- amorphous Si3N4 with 4.3 NH2 and 4.3 NH per nm², etch step (*N)SiF3 + HF(g) → *NH + SiF4(g) (HF breaking the last Si-N back bond, with a neighbouring group of the surface as the proton's relay; once the site has reacted with 2 HF; the site also has a dative bond to *NH2), at the Si that starts bonded to F at 1.61, F at 1.61, F at 1.63, N at 1.73 and N at 2.15 Å, whose 1.73 Å bond breaks, 1.16 nm² cell: r2SCAN+rVV10 (remark: its edge-sharing tetrahedra may be unusually reactive; one patch of a glass that a learned potential made; one site of one small amorphous model; the surface is metastable, as it has a lower form) length of the new N-H bond in the product (shorter of two) 1.01 Å, length of the new N-H bond in the product (longer of two) 1.02 Å
- MoNiP2 (space group P6_3/mmc, hexagonal), r2SCAN structure: r2SCAN with spin–orbit coupling + Boltzmann transport with a constant mean free path (remark: not checked against measurements) transverse orbital magnetoresistance Δρ/ρ (averaged over three axes, with field times mean free path at 100 T nm) 1.4 %, transverse orbital magnetoresistance Δρ/ρ (averaged over three axes, with field times mean free path at 1000 T nm) 56 %, longitudinal orbital magnetoresistance Δρ/ρ (averaged over three axes, with field times mean free path at 100 T nm) 0.56 %, longitudinal orbital magnetoresistance Δρ/ρ (averaged over three axes, with field times mean free path at 1000 T nm) 12 %
- Mg_Al at the 180° domain wall parallel to (10-10) in hexagonal wurtzite AlN, the zigzag inversion boundary IDB*, at +2% biaxial strain across the polar axis, charge -1, one defect per 93 Å² of wall: HSE06 on r2SCAN+rVV10 geometries (remark: not checked against measurements; uncorrected for its images' field, which can attract the wall) binding energy to the wall (positive if they attract) 0.112 eV, size of its energy difference between the two domains 0.000 eV
- the reaction SiHN(C(CH3)(NCH3))(CH3)* → Me-amd* + SiH* on Si-terminated CoSi2(111), Me-amd: N,N'-dimethylacetamidinate: rev-vdW-DF2 (remark: this method missed its lab check) activation barrier from the adsorbed reactant 1.08 eV